DFT results

formula  symmetry  system  method  result
YWO4  Cmmm  -3% biaxial strain in the (001) plane, other dimensions held  LAK  electronic DOS in a window of about ±0.2 eV centered on the Fermi energy 0.389 states/eV per atom
Sr2MnHgO2Se2  Cm, no. 8  -  r²SCAN  electron effective mass m* 0.23 m_0
LaGe5  Immm, no. 71  +0.75% (100) biaxial strain  PET-OMat-S (machine-learned potential)  lowest zone-center optical phonon frequency (negative if imaginary) 56.99 cm-1
KLaF4  P4/mmm  -  TM  V/N 16.9 A^3/atom
HfZrCoNi  Amm2  -1% biaxial strain in the (001) plane  r²SCAN  distance from zirconium to the furthest atom in its first coordination sphere 2.747 Å; strain along the (001) plane normal 1.267 %
Sn2PbSi  C2, no. 5  cell parameters taken from Sn2GeSi  PBEsol  mean NN distance 2.452 Å; mean distance d_avg of the 4 nearest atoms from the Pb site 2.701 Å
Ta4Cr  R-3m, no. 166  -  OFR2  V/N 16.5 A^3/atom
Ti3N  R-3c  -  WC  electronic DOS in a window of about ±0.2 eV centered on the Fermi energy 0.814 states/eV per atom